formula, space group, theory, volume [A^3/atom]
ordered Mo3Sb0.5As0.5, Pm-3, HSE06, 15.5